Boltzmann equation in r²SCAN predicts that Ca11Fe2N10 (calcium iron nitride) (Cm, no. 8) (temperature: 300) (remark: without scattering by spins) has an average lattice thermal conductivity at 300 K from the Boltzmann transport equation with r2SCAN of 2.97 W/(m·K), a κ_lat along the lowest-conductivity axis (T = 300 K, BTE, r²SCAN) of 2.33 W/(m·K) and a κL,max/κL,min at 300 K (r2SCAN, BTE) of 1.69.
r²SCAN+rVV10 gives Zr2P4O13S (C2, no. 5) a B0 of 74 GPa.